Within MACE-MPA-0 (machine-learned potential), Ba2TaSnO6 (R-3m) (2 + 2 superlattice) is found to have a Hill-averaged shear modulus G_H of 54.83 GPa, an aggregate Young's modulus Y (VRH) of 134.4 GPa, a Poisson's ratio ν_H in the Hill approximation of 0.226, a polycrystalline P-wave velocity of 4.627 km/s, a speed of sound (shear waves, polycrystal) of 2.753 km/s and a Θ_D (elastic) of 364.9 K.